Simulation summary

Within r2SCAN+rVV10, a MoS₂ nanosheet one layer thick, carrying 5.7 O adatoms per square nanometre (in-plane supercell area: 1.40 nm2) (remark: a rebuilt layer, which a real surface needn't reach) is found to have a broken back-bond count per simulation cell of 10.
BH₃ adsorption on OH- and H-covered Si(100)-2×1, one OH and one H per dimer, all OH on the same side of the row (molecularly adsorbed at 0.85 per nm²) was studied in RPBE-D3//r2SCAN+rVV10 (remark: not checked against measurements), where its ΔE_ads relative to ½ B₂H₆(g) equals 0.01 eV.